r²SCAN+rVV10 run on a-SnO2, reaction Sn-O + HBr → Sn-Br + H-O of one molecule with one Sn-O bond, at one 2.06 Å bond picked as typical, with the attacked Sn bonded to 5 O, and the leaving O to 3 Sn at angles of 119° and 131° to the bond, in the product (remark: a learned potential made the glass; other bonds change too; the molecule falls apart with no barrier) finished: distance from the attacked Sn to the leaving O = 3.09 Å, distance from the attacked Sn to the molecule's Br = 2.89 Å, distance from the molecule's Br to the transferred H = 2.42 Å, distance from the leaving O to the transferred H = 1.00 Å